{"compound": "a-SiO2 with a surface OH coverage of 4.1 per nm²", "system": "tricarbonyl(trimethylenemethane)ruthenium adsorbed on a full inhibitor layer of octylphosphonic acid (bound by OctPO3H2 + OH* → PC8H18O3* + H2O; 4.1 per nm²), A = 1.45 nm² per cell", "method": "rev-vdW-DF2//r²SCAN+rVV10", "remark": "not checked against measurements; one patch of a glass that a learned potential made; the slab has a lower form", "energy change on adsorption of the intact molecule (negative if bound) [eV]": -0.50}